DFT results

InGaZnO4 with an amorphous structure, one Kr atom by rev-vdW-DF2 on r²SCAN+rVV10 geometries (remark: not checked against measurements; a learned potential made the glass; in some cells a lower path may be missing, or the gas only turns or shifts at the saddle, or one of the path's saddles is unconfirmed, so the barrier may be too low, or the energy may include a settling of the glass) → diffusion energy barrier ΔE_diff (top of the easiest pathway through the glass, with the lowest-energy site as zero), median value for 5 cells 2.76 eV